Calculated properties

r²SCAN+rVV10 gives layered hexagonal AlN doped with 8.33 cat% Gd, held flat (wz (0001) in-plane lattice, ε_∥ = -2%, 1 SQS, Al44Gd4N48) a mean Bader net atomic charge on aluminum of 2.52 e, a mean Bader net atomic charge on gadolinium of 1.83 e and a mean Bader net atomic charge on nitrogen of -2.46 e.
r²SCAN+rVV10 gives wurtzite Al0.75Sc0.25N with Zr on 18.8% of the cation sites and compensating vacancies on 6.25% of the cation sites (stress-free, one quasi-random Al24Sc12Zr9N48 cell) a mean Bader net atomic charge on aluminum of 2.49 e, a mean Bader net atomic charge on zirconium of 2.32 e, a mean Bader net atomic charge on scandium of 1.89 e and a mean Bader net atomic charge on nitrogen of -2.15 e.
r²SCAN+rVV10 gives yttrium-doped wurtzite AlN (8.33% of cation sites) (no applied stress, one SQS realization with cell contents Al44Y4N48) a mean Bader net atomic charge on aluminum of 2.50 e, a mean Bader net atomic charge on yttrium of 1.98 e and a mean Bader net atomic charge on nitrogen of -2.45 e.
r²SCAN+rVV10 predicts that wurtzite AlN with Y on 8.33% of the cation sites, with the dopants filling whole columns along c (stress-free, Al44Y4N48 cell) has a mean Bader net atomic charge on aluminum of 2.50 e, a mean Bader net atomic charge on yttrium of 2.00 e and a mean Bader net atomic charge on nitrogen of -2.45 e.
r²SCAN+rVV10 predicts that yttrium-doped wurtzite AlN (33.3% of cation sites) ((0001) film, biaxial strain ε = -1%, one quasi-random cation arrangement in an Al32Y16N48 cell) has a mean Bader net atomic charge on aluminum of 2.48 e, a mean Bader net atomic charge on yttrium of 1.95 e and a mean Bader net atomic charge on nitrogen of -2.31 e.
r²SCAN+rVV10 predicts that cation-deficient wurtzite Al0.75Sc0.25N with 2.08% of cation sites vacant to compensate O on 6.25% of anion sites ((0001) film, biaxial strain ε = 0%, one quasi-random cation arrangement in an Al35Sc12N45O3 cell) has a mean Bader net atomic charge on aluminum of 2.50 e, a mean Bader net atomic charge on scandium of 1.90 e, a mean Bader net atomic charge on nitrogen of -2.34 e and a mean Bader net atomic charge on oxygen of -1.59 e.
r²SCAN+rVV10 predicts that polar orthorhombic (Pca21) Hf0.5Zr0.5O2 with Al on 12.5% of the cation sites, Ti on 6.25% of the cation sites and compensating vacancies on 3.12% of the O sites (stress-free, one quasi-random Hf13Zr13Al4Ti2O62 cell) (remark: a more distorted form of the stress-free polar phase is lower) has a mean Bader net atomic charge on aluminum of 2.59 e, a mean Bader net atomic charge on hafnium of 2.71 e, a mean Bader net atomic charge on zirconium of 2.69 e, a mean Bader net atomic charge on titanium of 2.34 e and a mean Bader net atomic charge on oxygen of -1.38 e.
r²SCAN+rVV10 predicts that boron-doped wurtzite AlN (4.17% of cation sites) ((0001) film, biaxial strain ε = -2%, one quasi-random cation arrangement in an Al46B2N48 cell) has a mean Bader net atomic charge on aluminum of 2.50 e, a mean Bader net atomic charge on boron of 2.21 e and a mean Bader net atomic charge on nitrogen of -2.49 e.